DFT results

Formula  Symmetry  System  Method  Remark  Result
(010) AgCdInSe3 surface  Cm  8.5 Å thin film  vdW-DF3-opt2  -  ionization potential 5.7 eV
zinc-blende indium monoantimonide  -  Ta atom occupying an In lattice site (TaIn), 1 out of 16  optB88-vdW  doubtful: the moment doesn't fit the electron count, so bands are partly filled on this k-mesh  net spin moment of the cell 1.752 μB; largest spin moment on one atom 0.950 μB
Ag3VTe4  P-43m  Bi atom occupying a Te lattice site (Bi_Te), 25% Bi-doped  LDA  -  theoretical widest gap near the Fermi level 0.307 eV; theoretical gap between filled and empty levels 0.000 eV
AlB2-type scandium diboride  P6/mmm  Ga atom occupying a Sc lattice site (GaSc), 25% Ga-doped  r²SCAN  -  lattice constant a 3.094 Å; lattice constant c 3.559 Å; mean distance from the doped site to its 12 nearest neighbours 2.532 Å; change in volume per atom -2.144 %
ScGaO3  P63/mmc  -  SevenNet-0 (machine-learned potential)  -  volume 12 Å³ per atom
wurtzite MgSe  P63mc  Ge substituting for Se, 1 in 24  DSH  -  theoretical gap between filled and empty levels 1.734 eV; net spin moment of the cell 2 μB; largest spin moment on one atom 0.603 μB
ordered Sn0.4Ge0.6S0.2Se0.8  Cm  Al atom occupying a Sn lattice site (AlSn) (next to 6 Se), 1 out of 6  BEEF-vdW  -  theoretical gap between filled and empty levels 0.000 eV
(10-11) AgIn12Bi6 surface  R-3  16.2 Å thin film  HSE06  -  theoretical band gap 0.0 eV